DFT results

| crystal | space group | method | remark | alloy formation enthalpy from the Pc parent compounds ZrTiO$_4$ and HfTiO$_4$ [meV atom⁻¹] |
|---|---|---|---|---|
| Ti$_2$ZrHfO$_8$ | P1 | LDA | doubtful: it includes the strain energy of another functional's geometry | 0.281 |